Computed values

[DFT-r2SCAN] tetragonal Ru2TiAl (space group P4/mmm, No. 123), 99Ru Mössbauer spectrum: Ru Mössbauer isomer shift with respect to ruthenium metal = -0.21 mm/s, Ru quadrupole coupling constant = -0.39 mm/s, EFG tensor eigenvalue Vzz for Ru = -5.03 ×10²¹ V/m², quadrupole asymmetry parameter for ruthenium = 0.26
[DFT-r2SCAN] Zr4RuRh3 (space group P4/mmm), 99Ru Mössbauer spectrum: Ru Mössbauer isomer shift with respect to ruthenium metal = -0.04 mm/s, Ru quadrupole coupling constant = 0.08 mm/s, EFG tensor eigenvalue Vzz for Ru = 1.06 ×10²¹ V/m², quadrupole asymmetry parameter for ruthenium = 0.00
[DFT-r2SCAN] tetragonal TaNb5Ru2 (space group I4/mmm, No. 139), 99Ru Mössbauer spectrum: Ru Mössbauer isomer shift with respect to ruthenium metal = 0.05 mm/s, Ru quadrupole coupling constant = 0.64 mm/s, EFG tensor eigenvalue Vzz for Ru = 8.29 ×10²¹ V/m², quadrupole asymmetry parameter for ruthenium = 0.12
[DFT-r2SCAN] Nb7Ru (space group I4/mmm), 99Ru Mössbauer spectrum: Ru Mössbauer isomer shift with respect to ruthenium metal = 0.05 mm/s, Ru quadrupole coupling constant = 0.14 mm/s, EFG tensor eigenvalue Vzz for Ru = 1.87 ×10²¹ V/m², quadrupole asymmetry parameter for ruthenium = 0.00
[DFT-r2SCAN] CaHfRuO6 (space group P-31c), 99Ru Mössbauer spectrum: Ru Mössbauer isomer shift with respect to ruthenium metal = 0.27 mm/s, Ru quadrupole coupling constant = 0.25 mm/s, EFG tensor eigenvalue Vzz for Ru = 3.28 ×10²¹ V/m², quadrupole asymmetry parameter for ruthenium = 0.00
[DFT-r2SCAN] YbRu3B2 (space group P6/mmm), 99Ru Mössbauer spectrum: Ru Mössbauer isomer shift with respect to ruthenium metal = -0.16 mm/s, Ru quadrupole coupling constant = 0.53 mm/s, EFG tensor eigenvalue Vzz for Ru = 6.79 ×10²¹ V/m², quadrupole asymmetry parameter for ruthenium = 0.93
[DFT-r2SCAN] tetragonal Zr2V2Ru (space group I4/mmm, No. 139), 99Ru Mössbauer spectrum: Ru Mössbauer isomer shift with respect to ruthenium metal = -0.02 mm/s, Ru quadrupole coupling constant = -0.24 mm/s, EFG tensor eigenvalue Vzz for Ru = -3.07 ×10²¹ V/m², quadrupole asymmetry parameter for ruthenium = 0.08
[DFT-r2SCAN] orthorhombic Sc2Ru2Al (space group Immm, No. 71), 99Ru Mössbauer spectrum: Ru Mössbauer isomer shift with respect to ruthenium metal = 0.13 mm/s, Ru quadrupole coupling constant = -0.88 mm/s, EFG tensor eigenvalue Vzz for Ru = -11.3 ×10²¹ V/m², quadrupole asymmetry parameter for ruthenium = 0.40
[DFT-r2SCAN] tetragonal BaRuZn2Ge (space group P4/mmm, No. 123), 99Ru Mössbauer spectrum: Ru Mössbauer isomer shift with respect to ruthenium metal = -0.24 mm/s, Ru quadrupole coupling constant = 0.09 mm/s, EFG tensor eigenvalue Vzz for Ru = 1.16 ×10²¹ V/m², quadrupole asymmetry parameter for ruthenium = 0.00
[DFT-r2SCAN] La2RuAuIn (space group P21/m), 99Ru Mössbauer spectrum: Ru Mössbauer isomer shift with respect to ruthenium metal = -0.01 mm/s, Ru quadrupole coupling constant = -1.23 mm/s, EFG tensor eigenvalue Vzz for Ru = -15.9 ×10²¹ V/m², quadrupole asymmetry parameter for ruthenium = 0.17
[DFT-r2SCAN] trigonal YBiRuO6 (space group P-31c, No. 163), 99Ru Mössbauer spectrum: Ru Mössbauer isomer shift with respect to ruthenium metal = 0.12 mm/s, Ru quadrupole coupling constant = -0.04 mm/s, EFG tensor eigenvalue Vzz for Ru = -0.46 ×10²¹ V/m², quadrupole asymmetry parameter for ruthenium = 0.00
[DFT-r2SCAN] MgRuPtAl (space group F-43m), 99Ru Mössbauer spectrum: Ru Mössbauer isomer shift with respect to ruthenium metal = -0.58 mm/s, Ru quadrupole coupling constant = 0.00 mm/s